Computed values

[HSE06] regular Si–O bond near the a-SiO2/a-InGaZnO4 interface (model 2), 2.1 Å into the amorphous SiO2 from interface 1, total charge 0, reaction: Si-O + H2 → Si-H + H-O (remark: one path at one site in one model; may include a change elsewhere in the stack; the reactants have a lower arrangement; not checked against measurements): forward energy barrier = 2.45 eV, energy of the final state relative to the initial state = 1.52 eV